- HfO2 [Pa-3]: GW (G0W0 from PBEsol) calculated direct gap E<sub>g</sub>,dir 6.074 eV, median energy of optical transitions 10.66 eV [measured: HfO2 (phase not stated): smallest direct gap 5.9 eV]
- Na3TaF8 [C2/c], +2% biaxial strain in the (100) plane, other dimensions held: DFT-HSE06 calculated direct gap E<sub>g</sub>,dir 7.114 eV
- LiSc2BiO6 [R3], -0.75% biaxial strain in the (0001) plane: BEEF-vdW calculated direct gap E<sub>g</sub>,dir 2.074 eV
- stannite Cu₂ZnGeS₄, +1.5% shear strain between [001] and [100]: SOGGA calculated direct gap E<sub>g</sub>,dir 0.447 eV [measured: unstrained Cu2ZnGeS4 (stannite, I-42m): band gap 2.25 eV (300 K, direct)]
- Lu2ScNbO7 [Cmcm]: DFT-HSE06 calculated direct gap E<sub>g</sub>,dir 4.321 eV
- cesium yttrium hydride (CsY<sub>2</sub>H<sub>7</sub>) [Cmmm]: TPSSh calculated direct gap E<sub>g</sub>,dir 3.409 eV
- lithium aluminum oxide (LiAlO<sub>2</sub>) [P6<sub>3</sub>/mmc], at a pressure of 12 GPa: LDA (VWN) calculated direct gap E<sub>g</sub>,dir 4.330 eV
- C<sub>26</sub>H<sub>26</sub>S<sub>2</sub> [P-1], at a pressure of 3 GPa: HSE06+D3(BJ) (remark: doubtful: the cell isn't fully relaxed) calculated direct gap E<sub>g</sub>,dir 2.938 eV, direction-averaged hole mass m<sub>h</sub> (harmonic mean) 1.292 m_0
- ZrSnS<sub>2</sub>Se<sub>2</sub> [Cm], +3% equibiaxial strain in (010): r²SCANh calculated direct gap E<sub>g</sub>,dir 0.505 eV
- TiSiO<sub>4</sub> [P2<sub>1</sub>]: GAM calculated direct gap E<sub>g</sub>,dir 3.595 eV
- La<sub>3</sub>Au<sub>3</sub>Sb<sub>2</sub>AsH<sub>3</sub> [R3]: SCAN calculated direct gap E<sub>g</sub>,dir 0.686 eV
- beryllium cadmium sulfide (BeCd<sub>3</sub>S<sub>4</sub>) [I-42m]: DFT-r2SCAN calculated direct gap E<sub>g</sub>,dir 2.144 eV